free-standing (110) slab of nonpolar orthorhombic (Pbcn) HfO$_{2}$ with 3 cation layers, indexed on a 4.9 × 5.7 × 5.2 Å cell, bare; HSE06 on r²SCAN+rVV10 geometries (remark: this method missed its lab check; the k-mesh can miss a band edge); ionisation energy (from the bulk band edge, mean of both faces) 7.79 eV
gas-phase reaction GaCl(NMe2)2 → GaCl(NMe2) + NMe2; a collision-limit estimate on ωB97M-V//PBE0-D3(BJ) (remark: not checked against measurements); log10 of an upper bound on the high-pressure rate constant in s⁻¹ (200 °C) -13.6; log10 of an upper bound on the high-pressure rate constant in s⁻¹ (300 °C) -7.8; log10 of an upper bound on the high-pressure rate constant in s⁻¹ (400 °C) -3.7
homogeneous gas-phase protolytic reaction between ZrF$_{4}$ and HCl producing ZrClF$_{3}$ and HF; ωB97X-D3(BJ); Zr-Cl distance (new bond in the first product) 2.34 Å; Zr-Cl Mayer bond order (new bond in the first product) 1.04; Hirshfeld charge on the Zr in the first product 0.96 e; H-F distance (new bond in the second product) 0.93 Å; H-F Mayer bond order (new bond in the second product) 0.97
diamond cubic silicon (space group Fd$\bar{3}$m, cubic), Au$_\text{Si}$-Te$_\text{Si}$, net spin 1 μB at charge 0 and 0 μB at charge -1; HSE06 (remark: such values missed their lab check); relaxation energy (charge 0, from the geometry of charge -1) 0.15 eV; Huang Rhys factor (charge 0, from the geometry of charge -1) 9.9; effective phonon energy (charge 0, along the 0/-1 configuration coordinate) 15 meV; relaxation energy (charge -1, from the geometry of charge 0) 0.14 eV; Huang Rhys factor (charge -1, from the geometry of charge 0) 9.5; effective phonon energy (charge -1, along the 0/-1 configuration coordinate) 15 meV
gaseous InCl(NMe2), name: chloro(dimethylamido)indium; CCSD(T)//ωB97X-D3(BJ) (remark: not checked against measurements); vertical ionization energy 8.47 eV; adiabatic ionization energy (the cation is in loosely held pieces) 5.25 eV; vertical electron affinity 1.76 eV; adiabatic electron affinity 2.61 eV; anion vertical detachment energy 3.14 eV
H(ads) on Rh(111) with an existing CH$_{2}$CHCH$_{2}$ coverage of 2.0 nm⁻², 1.01 nm² cell; r²SCAN+rVV10//rev-vdW-DF2 (remark: the same calculation in rev-vdW-DF2 missed its lab check on clean surfaces; the slab's lower magnetic state isn't used); formation energy (against H2(g)) -0.64 eV; change in adsorption energy from the clean surface (positive if weaker) 0.00 eV
beta-silicon nitride (space group P6$_{3}$/m, hexagonal), Os$_\text{Si}$, net spin 2 μB at charge -4 and 1 μB at charge -5, in a metastable form at charge -5; HSE06 (remark: one charge is never the lowest (negative U); the spin is unsure; an unsure charge correction); transition level above valence band (-4/-5) 5.26 eV; transition level below conduction band (-4/-5) 0.51 eV
a shorted capacitor of polar (Pca21) Hf0.5Zr0.5O2 (111) between Ru(0001) electrodes, 6 cation planes thick, ordered alloy, hcp Ru strained to fit the film, abrupt single-domain model, polarization counted from cubic fluorite, with Nb in place of all the outermost cations and 1/2 O added for each outermost cation at its top interface, polarized toward the top interface; PBEsol on r²SCAN+rVV10 geometries (remark: the same calculation in HSE06 missed its lab check; the film became distorted at an interface); electron barrier (interface that the polarization points away from) 1.64 eV; electron barrier (interface that the polarization points toward) 1.53 eV; hole barrier (interface that the polarization points away from) 2.44 eV; hole barrier (interface that the polarization points toward) 2.56 eV
bare Ta(110), ordered monolayer of the phosphonic acid C4H11O3P (R-PO(OH)2 → RPO3H* + ½ H2, R = butyl), 3.72 molecules per nm², 2 per cell; rev-vdW-DF2 (remark: this kind of calculation missed its lab check; such changes were mostly too negative); change in work function on coating -2.39 eV
α-cristobalite SiO2(101) with 4.9 single silanols per nm², band of the Si-O stretch of OH bonded to Si (mixed with the motion of the slab's own bonds; one mode per cell) at the reacting site before the step O-HfCl3* + H2O → O-HfCl2(OH)* + HCl (earlier: HfCl4 binds at O-H and loses Cl as HCl), 1.6 nm² cell; PBEsol (remark: not checked against measurements); infrared intensity (per cell, field normal to the surface) 23 km/mol
amorphous InGaZnO4 of low density (5.53 g/cm³), Ga atom (bonded to 4 O; 3.05 Å from the defect) at an O vacancy holding one H (charge +1; as H on metal; the missing O was bonded to 3 Ga and 1 Zn; nearest metals Ga at 2.1 Å, Zn at 2.2 Å, Ga at 2.4 Å, Ga at 2.5 Å and Ga at 3.1 Å); LAK on r²SCAN geometries (remark: such values missed their lab check; a learned potential made the glass; the structure isn't a minimum in HSE06); quadrupole coupling C_Q of ⁷¹Ga 14.8 MHz
Si dopant on the Al sublattice at the (21$\bar{3}$0)-plane 180° domain wall in wurtzite AlN, an IDB* with a kink every 2½ cells, whose step moves those kinks, at +4% biaxial strain across the polar axis, charge +1, one defect per 83 Å² of wall; PBEsol on r²SCAN+rVV10 geometries (remark: not checked against measurements; uncorrected for its images' field, which can attract the wall); binding energy to the wall (positive if they attract) 0.067 eV; size of its energy difference between the two domains 0.000 eV
fluorite calcium fluoride, V$_\text{Ca}$-H$_\text{i}$, in its lowest form at each charge; r²SCAN (remark: not checked against measurements); relaxation volume (charge -1, Fermi level at the valence band top) 8.7 Å³; relaxation volume (charge -1, Fermi level at the conduction band bottom) -2.1 Å³; slope of the formation energy with tensile biaxial strain in the (001) plane (charge -1, Fermi level at the valence band top, minimum over orientations) -102 meV/%; slope of the formation energy with tensile biaxial strain in the (001) plane (charge -1, Fermi level at the valence band top, maximum over orientations) -54 meV/%; slope of the formation energy with tensile strain under uniaxial stress along [110] (charge -1, Fermi level at the valence band top, minimum over orientations) -30 meV/%; slope of the formation energy with tensile strain under uniaxial stress along [110] (charge -1, Fermi level at the valence band top, maximum over orientations) -14 meV/%
4H-silicon carbide (space group P6$_{3}$mc, hexagonal), P$_\text{Si}$-V$_\text{Si}$, 4H polytype, charge -2, spin 1/2, on the hexagonal site of Si and the quasi-cubic site of Si, about C1 symmetry, nucleus: P with 4 C at 1.70 to 1.85 Å, part of the defect, 3.73 Å from the atom with the most spin; r²SCAN on HSE06 geometries; net spin on the atom (in its Voronoi cell) 0.000 electrons
gaseous Hf(OSiH2OSiH2OSiH2OCH3)(CH3O)2Cp; ωB97X-D3(BJ) (remark: a species has a lower, rearranged form); dipole moment 3.24 D
beta-ditantalum hydride, axes a < b < c; PBEsol + Boltzmann transport with electron-phonon scattering (remark: the same calculation in r2SCAN missed its lab check); phonon-limited resistivity at 295 K (along a) 9.67 μΩ cm; phonon-limited resistivity at 295 K (along b) 11.7 μΩ cm; phonon-limited resistivity at 295 K (along c) 11.6 μΩ cm; phonon-limited resistivity at 295 K (from the conductivity's mean over directions) 10.9 μΩ cm; electron mean free path at 295 K, as ρλ over the phonon-limited resistivity 7.90 nm